| formula | system | method | remark | result |
|---|---|---|---|---|
| the aqueous cleavage of the Si-H bond of SiH2(SiH3)-H (a cluster model of silicon) by HF with H3O⁺ | 3 further explicit waters, etchant at 1 mol/L, its parts already together, direct path with no adduct | DLPNO-CCSD(T)/CBS//B3LYP-D4 plus ωB97M-V/SMD solvation | this method missed its lab check | maximum Gibbs energy rise from the reactants or any minimum to a later transition state at 25 °C 108.9 kJ mol⁻¹; log10 of the reaction rate per bond in 1/s from the Eyring equation at 25 °C with the preassociated etchant complex at 1 M -6.3 |
| monolayer α-In<sub>2</sub>Se<sub>3</sub>-type GaInTe<sub>3</sub> whose planes run Te, Ga, Te, In, Te from the bottom | relaxed from a polar seed structure with metal-anion tetrahedra below and octahedra above | r2SCAN+rVV10 | not checked against measurements | out-of-plane distance Δz between the two surface atomic planes 7.06 Å; height of the middle anion above the metals' mean 0.356 Å; perpendicular 2D polarization P<sub>⊥</sub> (positive from bottom to top) -8.94 pC/m; electrostatic potential difference (top vacuum minus bottom vacuum) -1.010 V |